Calculated properties

1. TiBaSi3O9 (P-6c2, hexagonal), H_{i}⁰ center, 28-atom supercell, elemental reference states: PET-OMat-S (machine-learned potential) energy of formation 0.95 eV
2. WTaC2 (Pmm2, orthorhombic), V_{Ta}⁰ center, 32-site supercell: r2SCAN+rVV10 density of states within about 0.4 eV of the Fermi energy 0.417 states/eV per atom
3. Hg5CdS5Se (P3m1, trigonal), Bi_{S} center (site 2 of 5), 6.67% Bi-doped: PBEsol (remark: doubtful: the moment doesn't fit the electron count, so bands are partly filled on this k-mesh) calculated HOMO-LUMO gap 0.000 eV
4. Tl3AsSe3(11-20) surface (R3m, rhombohedral), thickness t = 9.8 Å: HSE06@PBE CBM depth below vacuum 3.39 eV